r2SCAN+U run on Sr(VO)2(PO4)2·4H2O (Cc, no. 9) finished: E_form = -2.0 eV per atom
r2SCAN+U run on MoNbCrO6 (C2/c, no. 15) finished: E_form = -2.5 eV per atom
r2SCAN meta-GGA run on ZnMg8Sr3 (R3m, no. 160) finished: E_form = 0.0 eV per atom
r2SCAN meta-GGA run on Co3TaTi2 (P4/mmm, no. 123) finished: E_form = -0.3 eV per atom
r2SCAN meta-GGA run on Nd4Na5Ge4O16F (I-4, no. 82) finished: E_form = -2.6 eV per atom
r2SCAN+U+rVV10 run on AgMnSbCl6 (P-31c) finished: E_form = -1.1 eV per atom
r2SCAN meta-GGA run on perovskite-type Rh3ScB finished: E_form = -0.8 eV per atom
r2SCAN meta-GGA run on PtSiS (P213) finished: E_form = -0.8 eV per atom